Simulation summary

| compound | space group | case | functional | remark | result |
|---|---|---|---|---|---|
| bixbyite indium oxide | Ia3̄, #206 | point defect V_In, charge -2, spin 1/2, on the In site with 6 O at a mean 2.19 Å, about C1 symmetry, nucleus: In with 6 O at 2.07 to 2.28 Å, 2.28 Å from the atom with the most spin | DD-PBE0 on HSE06 geometries | this charge is never the stable one | NQCC of ¹¹⁵In -123 MHz; Voronoi spin population of the atom -0.006 electrons |
| electron-induced dipolar dissociation (DD) of an isolated VO molecule into V⁺ and O⁻ | - | - | CCSD(T)//ωB97X-D3(BJ) | not checked against measurements; some of this molecule's thresholds have a large triples correction | 0 K thermochemical threshold energy 11.96 eV |
| the gas-phase dissociative ionization e⁻ + RuCl2(CO) → RuCl(CO)⁺ + Cl + 2 e⁻ | - | - | PBE0-D3(BJ)//ωB97X-D3(BJ) | not checked against measurements | 0 K thermochemical threshold energy 11.98 eV |
| free-standing β-Ga₂O₃ (100) slab (C2/m phase) with 6 cation layers | - | Miller indices referred to a 12.2 × 3.0 × 5.8 Å cell, 2×1 surface cell, 2 HF adsorbed per 35 Å² cell on each surface | r2SCAN+rVV10 | not checked against measurements; sensitive to the arrangement of H; the k-mesh can miss a band edge | ionisation energy I (mean of top and bottom faces) 7.61 eV; χ (mean of both faces) 4.50 eV; theoretical band gap Eg (counting any surface states) 3.1 eV |